Within r2SCAN, cobalt at an interstitial site (Co_i) in m-HfO2 (most favourable atomic arrangement for each defect charge) (remark: the supercell may bias an open shell's anisotropy; not checked against measurements) is found to have a slope of the formation energy with tensile biaxial strain in the (001) plane (charge +1, Fermi level at the valence band top) of -78 meV/% and a slope of the formation energy with tensile strain under uniaxial stress along [100] (charge +1, Fermi level at the valence band top) of -28 meV/%.
Within DD-r²SCAN, hafnium at the aluminum position (Hf_Al) in sapphire (Al2O3) (most favourable atomic arrangement for each defect charge) (remark: the supercell may bias an open shell's anisotropy; not checked against measurements) is found to have a slope of the formation energy with tensile biaxial strain in the (001) plane (charge 0) of -399 meV/% and a slope of the formation energy with tensile strain under uniaxial stress along [100] (charge 0) of -141 meV/%.
Os on Si's site in β-Si3N4 in P63/m (in its lowest form at each charge) was studied in HSE06 (remark: the supercell may bias an open shell's anisotropy; not checked against measurements), where its slope of the formation energy with tensile biaxial strain in the (001) plane (charge +1, Fermi level at the valence band top) equals -120 meV/%, its slope of the formation energy with tensile strain under uniaxial stress along [100] (charge +1, Fermi level at the valence band top, minimum over orientations) equals -81 meV/% and its slope of the formation energy with tensile strain under uniaxial stress along [100] (charge +1, Fermi level at the valence band top, maximum over orientations) equals 22 meV/%.
Within HSE06, the magnesium vacancy next to nitrogen at the oxygen position (V_Mg–N_O) in MgO (most favourable atomic arrangement for each defect charge) (remark: the supercell may bias an open shell's anisotropy; not checked against measurements) is found to have a slope of the formation energy with tensile biaxial strain in the (001) plane (charge +1, Fermi level at the valence band top, minimum over orientations) of -144 meV/%, a slope of the formation energy with tensile biaxial strain in the (001) plane (charge +1, Fermi level at the valence band top, maximum over orientations) of -56 meV/%, a slope of the formation energy with tensile strain under uniaxial stress along [110] (charge +1, Fermi level at the valence band top, minimum over orientations) of -69 meV/% and a slope of the formation energy with tensile strain under uniaxial stress along [110] (charge +1, Fermi level at the valence band top, maximum over orientations) of 9 meV/%.
Within HSE06, interstitial O next to interstitial O in cubic Y2O3 in Ia-3 (in its lowest form at each charge) (remark: the pair may not be bound; the supercell may bias an open shell's anisotropy; not checked against measurements) is found to have a slope of the formation energy with tensile biaxial strain in the (001) plane (charge +2, Fermi level at the valence band top, minimum over orientations) of -219 meV/%, a slope of the formation energy with tensile biaxial strain in the (001) plane (charge +2, Fermi level at the valence band top, maximum over orientations) of -159 meV/%, a slope of the formation energy with tensile strain under uniaxial stress along [110] (charge +2, Fermi level at the valence band top, minimum over orientations) of -152 meV/% and a slope of the formation energy with tensile strain under uniaxial stress along [110] (charge +2, Fermi level at the valence band top, maximum over orientations) of -22 meV/%.
Within DD-r²SCAN, hydrogen at an interstitial site next to boron at the silicon position (H_i–B_Si) in low quartz (SiO2) (most favourable atomic arrangement for each defect charge) (remark: the supercell may bias an open shell's anisotropy; not checked against measurements) is found to have a slope of the formation energy with tensile biaxial strain in the (001) plane (charge +1, Fermi level at the valence band top) of 55 meV/%, a slope of the formation energy with tensile strain under uniaxial stress along [100] (charge +1, Fermi level at the valence band top, minimum over orientations) of 15 meV/% and a slope of the formation energy with tensile strain under uniaxial stress along [100] (charge +1, Fermi level at the valence band top, maximum over orientations) of 38 meV/%.
Lithium at the zinc position next to aluminum at the zinc position (Li_Zn–Al_Zn) in monoclinic InGaZnO4 in P2/m (cation-ordered structure, lowest-energy configuration for each charge state) was studied in HSEsol (remark: the supercell may bias an open shell's anisotropy; not checked against measurements), where its slope of the formation energy with tensile biaxial strain in the (001) plane (charge +1, Fermi level at the valence band top) equals 141 meV/% and its slope of the formation energy with tensile strain under uniaxial stress along [100] (charge +1, Fermi level at the valence band top) equals 29 meV/%.
Within DD-r²SCAN, copper at the tin position (Cu_Sn) in cassiterite (SnO2) (most favourable atomic arrangement for each defect charge) (remark: the supercell may bias an open shell's anisotropy; not checked against measurements) is found to have a slope of the formation energy with tensile biaxial strain in the (001) plane (charge -1, Fermi level at the valence band top) of 56 meV/% and a slope of the formation energy with tensile strain under uniaxial stress along [100] (charge -1, Fermi level at the valence band top) of 11 meV/%.
Within HSE06, Sc on In's site in bixbyite In2O3 in Ia-3 (in its lowest form at each charge) (remark: the supercell may bias an open shell's anisotropy; not checked against measurements) is found to have a slope of the formation energy with tensile biaxial strain in the (001) plane (charge +1, Fermi level at the valence band top, minimum over orientations) of -22 meV/%, a slope of the formation energy with tensile biaxial strain in the (001) plane (charge +1, Fermi level at the valence band top, maximum over orientations) of 40 meV/%, a slope of the formation energy with tensile strain under uniaxial stress along [110] (charge +1, Fermi level at the valence band top, minimum over orientations) of -9 meV/% and a slope of the formation energy with tensile strain under uniaxial stress along [110] (charge +1, Fermi level at the valence band top, maximum over orientations) of 26 meV/%.
Within HSE06, hydrogen at an interstitial site next to nitrogen at the oxygen position (H_i–N_O) in beta-Ga2O3 (most favourable atomic arrangement for each defect charge) (remark: the pair may not be bound; the supercell may bias an open shell's anisotropy; not checked against measurements) is found to have a slope of the formation energy with tensile biaxial strain in the (001) plane (charge +3, Fermi level at the valence band top) of -78 meV/% and a slope of the formation energy with tensile strain under uniaxial stress along [100] (charge +3, Fermi level at the valence band top) of 58 meV/%.
Iridium at the zirconium position (Ir_Zr) in monoclinic ZrO2 (most favourable atomic arrangement for each defect charge) was studied in HSE06 (remark: the spin is unsure; the supercell may bias an open shell's anisotropy; not checked against measurements), where its slope of the formation energy with tensile biaxial strain in the (001) plane (charge +1, Fermi level at the valence band top) equals 160 meV/% and its slope of the formation energy with tensile strain under uniaxial stress along [100] (charge +1, Fermi level at the valence band top) equals 45 meV/%.
Cu on Si's site in Si2N2O in Cmc21 (in its lowest form at each charge) was studied in HSE06 (remark: the supercell may bias an open shell's anisotropy; not checked against measurements), where its slope of the formation energy with tensile biaxial strain in the (001) plane (charge -2, Fermi level at the valence band top) equals -228 meV/% and its slope of the formation energy with tensile strain under uniaxial stress along [100] (charge -2, Fermi level at the valence band top) equals -114 meV/%.